Calculated properties

When the reaction C2H5* → CH3* + CH2* on N-terminated ε-TaN(10-11) is calculated with harmonic transition-state theory on RPBE//rev-vdW-DF2, the log10 of the forward rate coefficient in s⁻¹ at 200 °C is 1.1, the log10 of the forward rate coefficient in s⁻¹ at 300 °C is 3.3, the log10 of the forward rate coefficient in s⁻¹ at 400 °C is 4.9 and the log10 of the reverse rate constant in s⁻¹ at 300 °C, per site at unit coverages is -3.5.

When the AlBrI2* → AlBrI* + I* step on the Al-terminated γ-TiAl(110) slab is calculated with harmonic transition-state theory on rev-vdW-DF2 (remark: this method missed its lab check on barriers; the saddle is mainly another motion than the bond's breaking), the log10 of the forward rate coefficient in s⁻¹ at 200 °C is 12.0, the log10 of the forward rate coefficient in s⁻¹ at 300 °C is 12.0, the log10 of the forward rate coefficient in s⁻¹ at 400 °C is 12.0, the log10 of the reverse rate constant in s⁻¹ at 300 °C, per site at unit coverages is 11.5 and the log10 of the reaction probability per incident gas molecule at 300 °C is 0.0.